Sr3RuO6 (space group R-3) | r2SCAN (remark: may be too low, without LO-TO splitting) | phonon cutoff frequency: 684 1/cm
RbGeIO6 (space group P312) | r2SCAN | phonon cutoff frequency: 746 1/cm | highest LO phonon frequency at Γ: 746 1/cm | phonon band centre: 391 1/cm | Debye temperature θ_D from the average phonon frequency: 751 K | largest phonon band gap: 55 1/cm | zero-point energy (ZPE): 72.8 meV per atom
CdZn4Te4Se (space group Imm2) | r²SCAN+rVV10 | phonon cutoff frequency: 226 1/cm | highest LO phonon frequency at Γ: 226 1/cm | phonon band centre: 128 1/cm | Debye temperature θ_D from the average phonon frequency: 245 K | largest phonon band gap: 0 1/cm | zero-point energy (ZPE): 23.8 meV per atom
ZnIn₂Te₂S₂ (space group #1) | r²SCAN+rVV10 | phonon cutoff frequency: 327 1/cm | highest LO phonon frequency at Γ: 327 1/cm | phonon band centre: 154 1/cm | Debye temperature θ_D from the average phonon frequency: 295 K | largest phonon band gap: 42 1/cm | zero-point energy (ZPE): 28.6 meV per atom
corundum-type lutetium sulfide | r2SCAN | phonon cutoff frequency: 343 1/cm | phonon band centre: 183 1/cm | Debye temperature θ_D from the average phonon frequency: 351 K | largest phonon band gap: 44 1/cm | zero-point energy (ZPE): 34.0 meV per atom | specific heat c_v at 298 K: 0.259 J g⁻¹ K⁻¹ [observed: Debye temperature 266 K (ε, Al2O3 structure)]
ordered HfSe₀.₅S₁.₅ (space group #164) | r²SCAN+rVV10 | phonon cutoff frequency: 334 1/cm | phonon band centre: 195 1/cm | Debye temperature θ_D from the average phonon frequency: 374 K | largest phonon band gap: 12 1/cm | zero-point energy (ZPE): 36.3 meV per atom | specific heat c_v at 298 K: 0.258 J g⁻¹ K⁻¹
HfV2F8 (space group C2/m) | r²SCAN+U | phonon cutoff frequency: 637 1/cm | phonon band centre: 280 1/cm | Debye temperature θ_D from the average phonon frequency: 537 K | largest phonon band gap: 34 1/cm | zero-point energy (ZPE): 52.1 meV per atom | specific heat c_v at 298 K: 0.533 J g⁻¹ K⁻¹
Mg2Al2S5 (space group P-3m1) | r²SCAN+rVV10 | phonon cutoff frequency: 596 1/cm | highest LO phonon frequency at Γ: 596 1/cm | phonon band centre: 265 1/cm | Debye temperature θ_D from the average phonon frequency: 508 K | largest phonon band gap: 55 1/cm | zero-point energy (ZPE): 49.3 meV per atom
KCo₂Se₂ (space group #139) | r2SCAN | phonon cutoff frequency: 252 1/cm | phonon band centre: 145 1/cm | Debye temperature θ_D from the average phonon frequency: 278 K | largest phonon band gap: 0 1/cm | zero-point energy (ZPE): 27.0 meV per atom | specific heat c_v at 298 K: 0.378 J g⁻¹ K⁻¹
gamma-MnS (space group P63mc) | r2SCAN | phonon cutoff frequency: 349 1/cm | phonon band centre: 202 1/cm | Debye temperature θ_D from the average phonon frequency: 388 K | largest phonon band gap: 59 1/cm | zero-point energy (ZPE): 37.6 meV per atom | specific heat c_v at 298 K: 0.521 J g⁻¹ K⁻¹ [observed: MnS (Fm-3m): Debye temperature 299 K (diffraction, divalent-ion scattering factors, X-ray Debye-Waller factors)]
YCu3(OH)6Cl3 (space group P-3m1) | r2SCAN | phonon cutoff frequency: 3603 1/cm | highest LO phonon frequency at Γ: 3603 1/cm | phonon band centre: 729 1/cm | Debye temperature θ_D from the average phonon frequency: 1399 K | largest phonon band gap: 2527 1/cm | zero-point energy (ZPE): 135.6 meV per atom
potassium calcium fluoride (KCaF₃) (space group #62) | r2SCAN | phonon cutoff frequency: 487 1/cm | highest LO phonon frequency at Γ: 487 1/cm | phonon band centre: 209 1/cm | Debye temperature θ_D from the average phonon frequency: 401 K | largest phonon band gap: 24 1/cm | zero-point energy (ZPE): 38.9 meV per atom